Calculated properties

## O_i in the interfacial region of SiO2 on Si(001), interface 1, 0.4 Å deep in Si, 2 bonded Si neighbours when charged +2, 2 when charged -2
HSE06 hybrid DFT results
remark: one site in one model; shallow levels aren't counted; the defect moves or rebonds away from this site
stable charge across the gap of Si: 0.00 e